Calculations on the reaction O-[C4H12NSi]* + Zr(NMe2)4 → O-Zr(NMe2)3* + [C4H12NSi]NMe2* (Zr(NMe2)4 = tetrakis(dimethylamido)zirconium) at a full inhibitor layer of bis(dimethylamino)dimethylsilane (bound by SiMe2(NMe2)2 + H* → SiC4H12N* + C2H7N; 2.3 per nm²), less one molecule per cell, on hydroxylated monoclinic ZrO2(-111), with 4.5 bridging OH per nm² (1.33 nm² cell) with optB88-vdW//r²SCAN+rVV10 (remark: not checked against measurements; other bonds change too) yield a reaction energy from the separated reactants to the adsorbed products of 0.23 eV.

With r²SCAN+rVV10//rev-vdW-DF2, we obtain for the surface reaction CH$_{2}$C(CH)CH$_{2}$_ads → CH$_{2}$C(C)CH$_{2}$_ads + H_ads on single-crystal Ru(10$\bar{1}$5) (remark: not checked against measurements) a Δ$_{r}$E for separately adsorbed species of -0.81 eV.

With r²SCAN+rVV10, we obtain for the reaction Mo(NtBu)2(NMe2)2 → C12H29MoN4* + H* (by C-H scission; Mo(NtBu)2(NMe2)2 = bis(tert-butylimido)bis(dimethylamido)molybdenum) on bare (111) face of copper (supercell area of 1.48 nm²) (remark: not checked against measurements) a ΔE$_{rxn}$ (separated reactants → adsorbed products, surface annealed) of -1.39 eV.

Calculations on CH$_{3}$OH_ads → CH$_{3}$O_ads + H_ads on aluminum-terminated theta-phase CuAl$_{2}$(001) with optB88-vdW//rev-vdW-DF2 (remark: not checked against measurements) yield a Δ$_{r}$E for separately adsorbed species of -1.04 eV.

Calculations on splitting of chemisorbed SiI$_{3}$ into adsorbed SiI$_{2}$ and an iodine adatom on Si-terminated TaSi$_{2}$(10$\bar{1}$2) with rev-vdW-DF2 (remark: not checked against measurements; the surface itself rearranges) yield a Δ$_{r}$E for separately adsorbed species of -0.46 eV.

With RPBE//rev-vdW-DF2, we obtain for the CH$_{3}$(a) → CH$_{2}$(a) + H(a) step on the C49-TiSi$_{2}$(021) slab terminated by Si (bulk cell with a < c < b) (remark: not checked against measurements) a Δ$_{r}$E for separately adsorbed species of 0.51 eV.

Calculations on the etch step *MoOF2 + *F → MoOF3(g) (the Mo is an adatom, and takes F from the terrace) on Mo(110) with a terrace F coverage of 3.6 nm⁻² (cell area 1.12 nm²) with RPBE//r²SCAN+rVV10 (remark: not checked against measurements; the open-shell product is less sure) yield a ΔE to the separated products of 2.66 eV and a product desorption energy from the most stable adsorption geometry found of 2.56 eV.

With RPBE//rev-vdW-DF2, we obtain for the surface reaction H$_{2}$(ads) + Cl(ads) → HCl(ads) + H(ads) on Rh(111) bearing 4.0 preadsorbed Cl per nm² (A = 1.01 nm²) (remark: not checked against measurements; an adsorbed state may be short-lived) a Δ$_{r}$E for separately adsorbed species of 0.52 eV.

With RPBE//rev-vdW-DF2, we obtain for SiCl2CH3* → SiClCH3* + Cl* on W(110) (remark: not checked against measurements) a Δ$_{r}$E for separately adsorbed species of -0.39 eV.

With rev-vdW-DF2, we obtain for the surface reaction CH$_{2}$C_ads → CH$_{2}$_ads + C$_{ads}$ over Co(0001) (remark: not checked against measurements) a Δ$_{r}$E for separately adsorbed species of 0.66 eV.

With rev-vdW-DF2//r²SCAN+rVV10, we obtain for the reaction PH3(g) → PH2* + H* (dissociative adsorption; PH2 goes to the Si atom and H to the As atom) at the two atoms of one dimer (bare Si and bare As) on 2×1 reconstruction of the clean Si(001) surface (surface supercell of 2.36 nm²) (remark: not checked against measurements) a reaction energy ΔE, separated reactants → product of -1.00 eV.

Calculations on formation of Ti(CH$_{3}$)Cl$_{2}$* and CH$_{4}$* from Ti(CH$_{3}$)$_{2}$Cl$_{2}$* and H* on Al-terminated γ-TiAl(110) with optB88-vdW//rev-vdW-DF2 (remark: this method puts whole depositions too far uphill) yield a Δ$_{r}$E for separately adsorbed species of 0.24 eV.

With rev-vdW-DF2//r²SCAN+rVV10, we obtain for the reaction AsH2C(CH3)3(g) → AsHC(CH3)3* + H* (dissociative adsorption) at the two atoms of the upper terrace's last dimer (bare Si and bare Si) on clean Si(001)-(2×1) surface with rebonded SB step edges (surface supercell of 4.73 nm²) (remark: not checked against measurements; a bare dimer is flat rather than buckled in some state; a structure isn't fully relaxed; the steps were kept buckled, though a level form with spins is lower in some methods) a reaction energy ΔE, separated reactants → product of -2.29 eV.

With RPBE//rev-vdW-DF2, we obtain for splitting of chemisorbed CH$_{3}$CHCH into adsorbed CH$_{3}$CCH and a hydrogen adatom on Si-terminated NbSi$_{2}$(10$\bar{1}$2) (remark: not checked against measurements) a Δ$_{r}$E for separately adsorbed species of -0.01 eV.

Calculations on the fragmentation of adsorbed SiH$_{2}$CH$_{2}$CHCH$_{2}$ into CH$_{2}$CHCH$_{2}$ and SiH$_{2}$ adspecies on Si-terminated NiSi$_{2}$(111) with rev-vdW-DF2 (remark: not checked against measurements) yield a Δ$_{r}$E for separately adsorbed species of 0.27 eV.

Calculations on the reaction Ir(acac)2* → Ir(acac)* + acac* on Ir(211) (acac: acetylacetonate) with RPBE//rev-vdW-DF2 (remark: this method puts whole depositions too far uphill) yield a Δ$_{r}$E for separately adsorbed species of -0.79 eV.